Computed values

[MACE-MPA-0 (machine-learned potential)] trigonal CCr₄Mo₄N₇ (space group P3m1), under biaxial strain of -2% in the (0001) plane: E_strain = 16.37 meV per atom, average in-plane stress (tensile positive) = -14.44 GPa
[PBEsol] trigonal copper aluminium ditelluride (space group P3m1), under biaxial strain of -1% in the (0001) plane: E_strain = 2.001 meV per atom, average in-plane stress (tensile positive) = -1.139 GPa
[PET-MAD-S 1.6 (machine-learned potential)] orthorhombic Na₂O₃Pt (space group Fddd), (001) plane strained biaxially by -3%, remaining dimensions unchanged: E_strain = 16.81 meV per atom, average in-plane stress (tensile positive) = -8.710 GPa
[PET-MAD-S 1.6+D3(BJ) (machine-learned potential)] rhombohedral scandium orthoaluminate (space group R3), under biaxial strain of -0.5% in the (0001) plane: E_strain = 0.724 meV per atom, average in-plane stress (tensile positive) = -2.361 GPa
[PBEsol] tetragonal Hf₂O₈SiTi (space group I-4m2), +2.4% axial strain in the [110] direction: E_strain = 3.017 meV per atom, tension-positive uniaxial stress = 3.615 GPa
[PET-OMAD-S (machine-learned potential)] hexagonal ordered Ta₀.₅Nb₀.₅N (space group P-6m2), +2% axial strain in the [0001] direction: E_strain = 8.430 meV per atom, tension-positive uniaxial stress = 12.49 GPa
[SevenNet-l3i5 (machine-learned potential)] hexagonal Al₃C₅Hf₃ (space group P6₃/mmc), under biaxial strain of +1% in the (10-10) plane: E_strain = 2.860 meV per atom, average in-plane stress (tensile positive) = 3.758 GPa
[MACE-MPA-0 (machine-learned potential)] Ga3NAs2 (space group P3m1), -1% uniaxial strain along [0001]: E_strain = 0.723 meV per atom, tension-positive uniaxial stress = -1.191 GPa